DFT results

Formula, Symmetry, Case, Method, Remark, Result
PdFe15, #221, "neutral antisite palladium on the iron sublattice (site 4 of 4), iron-rich, 32 atoms/cell", DFT (PBEsol), -, formation energy -0.13 eV
In3Rh2Ti3, #189, "neutral missing indium atom, vs. pure elements, 24 atoms/cell", HSE06 hybrid DFT, doubtful: it includes the strain energy of another functional's geometry, formation energy 2.29 eV
TiZrB, #8, -, DFT (PBEsol), -, volume 14.6 Å³ per atom
NiRuSrO6 (11-20) surface, #149, slab thickness = 5.0 Å, HSE06 hybrid DFT, doubtful: it includes the strain energy of another functional's geometry, surface energy 0.31 J/m²
BiTe2Br4, #2, "iodine replacing tellurium (site 2 of 2), 1 in every 8 substituted", r2SCAN+rVV10, -, net spin moment of the cell 1 μB; largest spin moment on one atom 0.269 μB
L10 RhV, -, "molybdenum replacing vanadium, 1 in every 16 substituted", r2SCAN meta-GGA, -, lattice constant a 2.716 Å; lattice constant c 3.653 Å; mean distance from the doped site to its 12 nearest neighbours 2.677 Å; change in volume per atom 0.587 %
Si8C2Sn5Ge, I-42m, -, HSE06 hybrid DFT, -, density of states within about 0.4 eV of the Fermi level 0.148 states/eV per atom
beta-FeB, Pnma, "(001) surface, 5.9 Å film", r2SCAN meta-GGA, -, density of states within about 0.2 eV of the Fermi level 0.398 states/eV per atom; spin polarisation near the Fermi level -17.60 %; largest spin moment on one atom 2.546 μB